β-Be3N2, ion: Be, by: vacancy, directions: 1 by a search for hops corrected in HSE06 (with a learned potential, which alone relaxed some or all structures) => HSE06 hybrid-functional diffusion barrier of beryllium vacancies along the easiest route 1.01 eV